Computed values

Calculations on neutral interstitial N (N_i) in Ru2CoCuAl8 (P4/mmm) (24 atoms per supercell, pure elements as reference) with DFT (LDA) (remark: doubtful: it includes the strain energy of another functional's geometry) yield a formation energy of -1.22 eV.
Calculations on the neutral N vacancy (VN) (site 2 of 4) in HfZr5N6 (P2/m) (24 atoms per supercell, pure elements as reference) with DFT (r2SCAN) yield a formation energy of 3.53 eV.
Calculations on a neutral O interstitial in Si (R-3m) (under -2% of biaxial strain in the (111) plane, 32-atom cell, from the pure elements) with DFT (LDA) yield a formation energy of -2.80 eV.
With DFT-PBE, we obtain for a neutral In interstitial (In_i) in ScIn2AlO6 (Cm) (30 atoms per supercell, pure elements as reference) a formation energy of 3.34 eV.
Calculations on the neutral In vacancy (VIn) (next to 3 In and 3 Te) in In4Te3 (R-3m) (28-atom supercell, In-rich conditions) with MACE-MPA-0 (machine-learned potential) yield a formation energy of 0.47 eV.
With r2SCAN+rVV10, we obtain for a neutral Te interstitial (Te_i) in ordered MoS0.75Te1.25 (Cm) (24 atoms per supercell, pure elements as reference) a formation energy of 2.71 eV.
Calculations on a neutral Si-on-Ge antisite defect (SiGe) in GeSi5 (P2/m) (24-atom supercell, Si-rich conditions) with DFT-PBEsol (remark: doubtful: it includes the strain energy of another functional's geometry) yield a formation energy of 0.10 eV.
With MACE-MPA-0 (machine-learned potential), we obtain for the neutral P vacancy (VP) in ordered In0.5Al0.5As0.5P0.5 (Pmm2) (32 atoms per supercell, pure elements as reference) a formation energy of 2.56 eV.
Calculations on the neutral Te vacancy (VTe) (site 2 of 2) in Zn3SeTe2 (Cmc21) (24 atoms per supercell, pure elements as reference) with DFT-PBE yield a formation energy of 2.82 eV.
Calculations on a neutral Sb-on-Ga antisite (next to 3 As and 1 Sb) in In2GaAs2Sb (P3m1) (36-atom cell, from the pure elements) with DFT (LDA) (remark: doubtful: it includes the strain energy of another functional's geometry) yield a formation energy of 1.26 eV.
With PET-MAD-S 1.6 (machine-learned potential), we obtain for the neutral C vacancy (VC) (next to 1 Ge, 1 Si and 2 Sn) in ordered Sn0.25Ge0.25Si0.5C (Pm) (32 atoms per supercell, pure elements as reference) a formation energy of 0.64 eV.
Calculations on the neutral Si vacancy (VSi) (site 6 of 8) in GeSi8C3 (P3m1) (36 atoms per supercell, pure elements as reference) with PBE+D3 (remark: doubtful: it includes the strain energy of another functional's geometry) yield a formation energy of -1.86 eV.